| crystal | space group | theory | remark | E$_{form}$ [eV per atom] |
|---|---|---|---|---|
| Sn$_{2}$P$_{2}$Te$_{5}$ | P$\bar{3}$m1, No. 164 | mBEEF | doubtful: it includes the strain energy of another functional's geometry | 0.11 |
| Sr3AsP | Pmmn | DFT-r2SCAN | - | -1.27 |
| Cd$_{4}$SeTe$_{3}$ | Cmmm, No. 65 | DFT-PBEsol | - | -0.30 |
| InGaAl4N5As | Cm | DFT (LDA) | doubtful: it includes the strain energy of another functional's geometry | -0.94 |
| Zr$_{3}$Au$_{6}$Fe$_{2}$Co | C2/m, No. 12 | DFT (LDA) | doubtful: it includes the strain energy of another functional's geometry | -0.26 |
| W8Hg | I4/mmm | DFT-HSE06 | - | 0.34 |
| MgCdZnO3 | P3m1 | PBEsol+D3 | - | -1.75 |
| TiRhCuAl | F$\bar{4}$3m, No. 216 | DFT-HSE06 | - | -0.73 |